DFT results

1. tetragonal Ca6AgAu in I4/mmm: r²SCAN shear modulus of elasticity 12.4 GPa, Young's modulus (Y) 32.1 GPa, Poisson ratio (ν) 0.29, density 3.42 g/cm³, bulk modulus under hydrostatic loading 25.9 GPa, A^U 0.64
2. orthorhombic BaYAuTe3 in Cmcm: r2SCAN+rVV10 shear modulus of elasticity 19.0 GPa, Young's modulus (Y) 49.6 GPa, Poisson ratio (ν) 0.31, density 7.06 g/cm³, bulk modulus under hydrostatic loading 42.5 GPa, A^U 1.2
3. tetragonal Ta2Nb3In in P4/mmm: r²SCAN shear modulus of elasticity 55.3 GPa, Young's modulus (Y) 149 GPa, Poisson ratio (ν) 0.35, density 11.3 g/cm³, bulk modulus under hydrostatic loading 167 GPa, A^U 0.13
4. monoclinic AuCrSe4 in P2/m: r²SCAN shear modulus of elasticity 30.5 GPa, Young's modulus (Y) 74.1 GPa, Poisson ratio (ν) 0.22, density 6.89 g/cm³, bulk modulus under hydrostatic loading 40.8 GPa, A^U 0.78